Formula & Space group & Functional & Remark & Mixing energy relative to CaTe and ZnTe in the P63/mmc structure [meV per atom] \\
\hline
calcium zinc telluride Ca₂ZnTe₃ & #182 & PET-OMat-S (machine-learned potential) & doubtful: the cell and its end members may not have kept one structure & 75.73 \\